Within PBEsol+SOC, TiPd5Si4 in P4/mmm, tetragonal is found to have an electronic DOS in a window of about ±0.2 eV centered on the Fermi energy of 0.564 states/eV per atom, a largest on-site spin moment of 0.638 Bohr magnetons and a maximum absolute local orbital moment of 0.011 Bohr magnetons.
Pb5S4Te in R-3m, rhombohedral (+1% biaxial strain in the (11-20) plane) was studied in PBE0, where its atomic volume equals 28 Å3/atom.
CsHO in Cmc21, orthorhombic (on the lattice of FrHO) was studied in r2SCAN (remark: without LO-TO splitting), where its maximum zone-center phonon frequency (no LO-TO splitting) equals 3689 cm-1.
Ge5C3 in Cm, monoclinic (+1% biaxial strain in the (001) plane) was studied in PET-OMat-S (machine-learned potential) (remark: without LO-TO splitting), where its maximum zone-center phonon frequency (no LO-TO splitting) equals 898 cm-1.
CdHgS2 in R3m was studied in r2SCAN, where its density equals 6.089 g cm⁻³, its avg. NN distance rNN equals 2.553 Å, its cell length a equals 4.177 Å, its lattice parameter c equals 40.85 Å and its S-site bond length averaged over the 4 nearest neighbours equals 2.556 Å.
Within PBEsol+DMFT, Ag2TiCrS4 in P2/m, monoclinic (on the lattice of Na2TiCrS4) is found to have a largest long-lived d-shell local moment in the paramagnetic state of 3.466 Bohr magnetons and a highest instantaneous on-site magnetic moment of the d electrons of 3.648 Bohr magnetons.
Sc4SnN2Se in P-6m2 (on the lattice of Sc4SnC2Se) was studied in PBEsol, where its room-temperature resistivity equals 30 μΩ-cm.
Within B3PW91, CdHgSe2 in Cm, monoclinic (+1.5% biaxial strain in the (001) plane) is found to have a theoretical smallest direct gap of 0.821 eV.
LiZn2GaSe4 in I-42m, tetragonal was studied in r2SCAN, where its atomic volume equals 23 Å3/atom.
Hf3Sb in Pm-3m, cubic was studied in PBEsol (remark: without LO-TO splitting), where its maximum zone-center phonon frequency (no LO-TO splitting) equals 160 cm-1.
Measurements on FeGe2 (I4/mcm) find an ordered moment of 1 μB (for Fe, 4.2 K, approximate). Within HISS, iron digermanide (FeGe2) in Fmmm, orthorhombic is found to have an electronic DOS in a window of about ±0.4 eV centered on the Fermi energy of 0.216 states/eV per atom and a largest on-site spin moment of 2.784 Bohr magnetons.
ZrSn3SSe7 in P3m1 was studied in rVV10, where its elastic stiffness constant C33 equals 35.14 GPa, its elastic stiffness constant C44 equals 8.97 GPa and its Hill-averaged Poisson ratio equals 0.276.